Computed values

When gaseous OBr2⁻ (doublet, anion of: oxygen dibromide) is calculated with ωB97X-D3(BJ), the shortest O–Br bond length (central atom to ligand) is 1.783 angstrom, the longest O–Br distance from the central atom to a ligand is 2.434 angstrom and the angle subtended at O by two Br atoms is 110 deg.